First-principles data

| formula | space group | theory | ion-clamped dielectric constant | frequency of the lowest Γ-point optical mode [cm⁻¹] | highest optical phonon frequency for q → 0 including the nonanalytic term [cm⁻¹] |
|---|---|---|---|---|---|
| HfZr3O8 | P-1 | r2SCAN | 4.78 | 96 | 806 |
| gamma-Y2Si2O7 | P21/c | r2SCAN | 3.09 | 68 | 1151 |
| HfLaO6Sb | P312 | HSE06 | 3.60 | 103 | 696 |